## Pt6PdSn (space group P4/mmm), neutral Sn-on-Pd antisite, 32-atom cell
HSE06 hybrid DFT results
density of electronic states g(E) within roughly 0.4 eV on either side of the Fermi level: 0.726 states/eV per atom

## Sc6Te2Se (space group C2/m, No. 12), neutral missing Sc atom (v_Sc) (next to 2 Se), 27-atom supercell
WC results
density of electronic states g(E) within roughly 0.4 eV on either side of the Fermi level: 0.914 states/eV per atom

## Y12Ni6Sn (space group Im-3), neutral Sn-on-Ni antisite, 38-atom cell
vdW-DF2 results
density of electronic states g(E) within roughly 0.4 eV on either side of the Fermi level: 0.820 states/eV per atom

## SrCa3Pt (space group Pm-3m, No. 221)
HSE06 hybrid DFT results
density of electronic states g(E) within roughly 0.4 eV on either side of the Fermi level: 0.561 states/eV per atom

## Yb5Ag3 (space group Fmmm), Y substituting for Yb (9-fold site), 1 in 20
r2SCAN meta-GGA results
density of electronic states g(E) within roughly 0.4 eV on either side of the Fermi level: 0.587 states/eV per atom

## Sr2Pd4Zn5 (space group Fmmm, No. 69), Zn-site In (In_Zn) (site 3 of 3), 1/15 substitution
GGA-PBEsol results
density of electronic states g(E) within roughly 0.4 eV on either side of the Fermi level: 0.375 states/eV per atom

## FePd3 (space group P63/mmc, No. 194), neutral B interstitial defect (B_i), 24-atom supercell
HSE06 hybrid DFT results
density of electronic states g(E) within roughly 0.4 eV on either side of the Fermi level: 0.284 states/eV per atom
spin polarization near the Fermi level: -26.56 %
total magnetic moment per cell: 27.02 μ_B
maximum atom-resolved spin moment: 3.866 μ_B

## Zr3AlC2 MAX phase, Zr-site In (In_Zr) (6-fold site), 1/18 substitution
r2SCAN-L results
density of electronic states g(E) within roughly 0.4 eV on either side of the Fermi level: 0.305 states/eV per atom

## RuAg2Zn5 (space group C2/m, No. 12), Zn-site Cu (Cu_Zn) (next to 4 Ru and 8 Zn), 1/20 substitution
r2SCAN meta-GGA results
density of electronic states g(E) within roughly 0.4 eV on either side of the Fermi level: 0.322 states/eV per atom

## TiNb3Co8Al4 (space group Pm-3m, No. 221)
AM05 results
density of electronic states g(E) within roughly 0.4 eV on either side of the Fermi level: 0.665 states/eV per atom
spin polarization near the Fermi level: 16.09 %
maximum atom-resolved spin moment: 0.843 μ_B

## kingstonite (Rh3S4) (space group C2/m, No. 12)
vdW-DF-C09 results
density of electronic states g(E) within roughly 0.4 eV on either side of the Fermi level: 0.291 states/eV per atom

## HfOsP (space group P31m, No. 157), P-site As (As_P) (next to 6 Hf and 3 Os), 1/9 substitution
SCAN results
density of electronic states g(E) within roughly 0.4 eV on either side of the Fermi level: 0.418 states/eV per atom

## Cu2Sb-type manganese aluminum germanide (space group P4/nmm, No. 129), Al-site Fe (Fe_Al), 1/8 substitution
GGA-PBEsol results
density of electronic states g(E) within roughly 0.4 eV on either side of the Fermi level: 0.531 states/eV per atom
spin polarization near the Fermi level: -19.71 %
total magnetic moment per cell: 16.4 μ_B
maximum atom-resolved spin moment: 2.160 μ_B

## YRu4P2 (space group P42/mnm, No. 136)
r2SCAN-L results
density of electronic states g(E) within roughly 0.4 eV on either side of the Fermi level: 0.768 states/eV per atom

## ZrMoN2 (space group Pnma, No. 62), N-site B (B_N) (next to 3 Mo and 3 Zr), 1/16 substitution
r2SCAN meta-GGA results
density of electronic states g(E) within roughly 0.4 eV on either side of the Fermi level: 0.251 states/eV per atom

## NaUO4 (space group R-3m, No. 166), neutral missing O atom (v_O) (4-fold site), 24-atom supercell
GGA-PBEsol results
remark: doubtful
density of electronic states g(E) within roughly 0.4 eV on either side of the Fermi level: 0.581 states/eV per atom
spin polarization near the Fermi level: -27.67 %

## ZnSnBi2 (space group I-42d, No. 122)
HSEsol results
density of electronic states g(E) within roughly 0.4 eV on either side of the Fermi level: 0.072 states/eV per atom

## VTa4NbC6 (space group P3m1), neutral Ta vacancy (site 1 of 4), 48-atom cell
DFT-LDA results
density of electronic states g(E) within roughly 0.4 eV on either side of the Fermi level: 0.349 states/eV per atom

## Ti2ZrMoSe8, 2D sheet
r2SCAN+D3(BJ)-ATM results
density of electronic states g(E) within roughly 0.4 eV on either side of the Fermi level: 0.271 states/eV per atom
spin polarization near the Fermi level: 53.35 %
maximum atom-resolved spin moment: 1.639 μ_B

## Hf3Zr3TaN8 (space group R-3m), neutral Ta-on-Hf antisite, 30-atom cell
r2SCAN+SOC results
density of electronic states g(E) within roughly 0.4 eV on either side of the Fermi level: 0.297 states/eV per atom

## Y3Pd3Zn2Cd (space group Amm2)
GGA-PBEsol results
density of electronic states g(E) within roughly 0.4 eV on either side of the Fermi level: 0.659 states/eV per atom
ΔH_mix relative to YPdZn (P-62m) and YPdCd (P-62m): 1.429 meV/atom

## CaHfPd6 (space group P4/mmm, No. 123)
HISS results
density of electronic states g(E) within roughly 0.4 eV on either side of the Fermi level: 0.221 states/eV per atom

## Ba8IrO2 (space group P-1), neutral C interstitial, 33-atom cell
r2SCAN+SOC results
density of electronic states g(E) within roughly 0.4 eV on either side of the Fermi level: 0.857 states/eV per atom

## Ta5Nb3C2N2 (space group P3m1, No. 156), neutral missing N atom (v_N) (next to 6 Ta), 48-atom supercell
r2SCAN meta-GGA results
density of electronic states g(E) within roughly 0.4 eV on either side of the Fermi level: 0.441 states/eV per atom